With r²SCAN+rVV10, we obtain for the (10-1) surface of RbAu2Sb2 in C2/m a surface energy of 0.54 J/m².